Q: What does rVV10 give for vanadium on the molybdenum site (site 3 of 4) in TaMo4Se10 (space group No. 1) (site fraction 1/8)?
A: The DOS near EF (about ±0.4 eV) is 0.387 states/eV per atom, the spin polarisation in the vicinity of the Fermi level is -1.88 %, the total spin magnetic moment of the cell is 0.961 Bohr magnetons and the maximum site-projected spin moment is 0.524 Bohr magnetons.

Q: What does PBEsol give for PdPt3Sn8 (space group No. 221)?
A: The transverse wave speed cT in a polycrystalline solid is 1.736 km s⁻¹ and the Debye temperature ΘD from the average sound velocity is 206.4 K.

Q: What does PBE0-1/3 give for a neutral sulfur monovacancy (4-fold site) in ordered PbS0.5Se0.25Te0.25 (space group No. 5) (cell size N_atoms = 32)?
A: The theoretical width of the largest electronic gap close to EF is 1.141 eV and the theoretical energy gap between occupied and unoccupied states is 1.141 eV.

Q: What does HSE06 give for a (10-10) film of SrLa2Cu6 (approximately 13 Å in thickness, {11-20}-oriented in the parent hexagonal frame, silver in place of the outermost copper)?
A: The work function is 3.5 eV.

Task: estimate the r2SCAN result for LaNb2Al4 (space group No. 139).
Answer: cell volume per atom 19 Å3/atom

Q: What does PBEsol+D3(BJ) give for the (100) surface plane of KP (potassium monophosphide) (space group No. 19) (6.0 Å thick film)?
A: The theoretical direct gap Eg,dir is 1.046 eV.

Q: What does r2SCAN give for the (110) surface of Sc4RhGa3 (space group P4/mmm) (4.7 Å film)?
A: The work function is 3.7 eV.

Q: What does HSE06 give for platinum on the rhodium site in Y2RhSi2 (space group No. 12) (site fraction 1/6)?
A: The DOS near EF (about ±0.4 eV) is 0.422 states/eV per atom.